When Sb₃O₄F (P2₁/c) is calculated with DFT (r2SCAN), the elastic constant C11 is 70.1 GPa, the elastic constant C12 is 16.2 GPa, the elastic constant C13 is 6.5 GPa, the elastic constant C22 is 33.6 GPa, the elastic constant C23 is 11.9 GPa and the elastic constant C33 is 57.2 GPa.